vapor-phase conversion of CuCl and AlH(CH3)2 into CuH and Al(CH3)2Cl by exchange of ligands / transition-state theory with Eckart tunneling on ωB97M-V//ωB97X-D3(BJ) (remark: not checked against measurements; in ωB97M-V at 300 °C it's limited by collisions, so only an upper bound; overstated, as the saddle lies below the reactants; the pair may be trapped as a complex) / base-10 logarithm of the limiting high-pressure rate constant k∞ in cm³ molecule⁻¹ s⁻¹ at 100 °C: -9.4 / base-10 logarithm of the limiting high-pressure rate constant k∞ in cm³ molecule⁻¹ s⁻¹ at 200 °C: -9.4 / base-10 logarithm of the limiting high-pressure rate constant k∞ in cm³ molecule⁻¹ s⁻¹ at 300 °C: -9.3 / base-10 logarithm of the limiting high-pressure rate constant k∞ in cm³ molecule⁻¹ s⁻¹ at 400 °C: -9.3
gas-phase reaction Ir(acac) + H2O → IrH(acac)(OH), acac: acetylacetonate / transition-state theory with Eckart tunneling on PBE0-D3(BJ)//ωB97X-D3(BJ) (remark: the same calculation in ωB97M-V missed its lab check on rates; in ωB97M-V at 300 °C it's limited by collisions, so only an upper bound; overstated, as the saddle lies below the reactants; may be far slower at low pressure) / base-10 logarithm of the limiting high-pressure rate constant k∞ in cm³ molecule⁻¹ s⁻¹ at 100 °C: -9.3 / base-10 logarithm of the limiting high-pressure rate constant k∞ in cm³ molecule⁻¹ s⁻¹ at 200 °C: -9.2 / base-10 logarithm of the limiting high-pressure rate constant k∞ in cm³ molecule⁻¹ s⁻¹ at 300 °C: -9.2 / base-10 logarithm of the limiting high-pressure rate constant k∞ in cm³ molecule⁻¹ s⁻¹ at 400 °C: -9.2
the gas-phase reaction Si(CH3)3(NHSi(CH3)3) + Si(O)(OSiH3)3 → Si(CH2)(CH3)2(NHSi(CH3)3) + Si(OH)(OSiH3)3, second reactant: a molecular model of a non-bridging oxygen, which is an Si-O radical; surface modeled: silica / transition-state theory with Eckart tunneling on r²SCAN-D4//ωB97X-D3(BJ) (remark: not checked against measurements; overstated, as the saddle lies below the reactants) / base-10 logarithm of the limiting high-pressure rate constant k∞ in cm³ molecule⁻¹ s⁻¹ at 100 °C: -12.1 / base-10 logarithm of the limiting high-pressure rate constant k∞ in cm³ molecule⁻¹ s⁻¹ at 200 °C: -13.3 / base-10 logarithm of the limiting high-pressure rate constant k∞ in cm³ molecule⁻¹ s⁻¹ at 300 °C: -14.1 / base-10 logarithm of the limiting high-pressure rate constant k∞ in cm³ molecule⁻¹ s⁻¹ at 400 °C: -14.6
gas-phase silylation reaction Ta(CH3)3Cl2 + SiH4 → Ta(SiH3)(CH3)2Cl2 + CH4 / transition-state theory with Eckart tunneling on PBE0-D3(BJ)//ωB97X-D3(BJ) (remark: not checked against measurements) / base-10 logarithm of the limiting high-pressure rate constant k∞ in cm³ molecule⁻¹ s⁻¹ at 100 °C: -28.6 / base-10 logarithm of the limiting high-pressure rate constant k∞ in cm³ molecule⁻¹ s⁻¹ at 200 °C: -25.4 / base-10 logarithm of the limiting high-pressure rate constant k∞ in cm³ molecule⁻¹ s⁻¹ at 300 °C: -23.3 / base-10 logarithm of the limiting high-pressure rate constant k∞ in cm³ molecule⁻¹ s⁻¹ at 400 °C: -21.7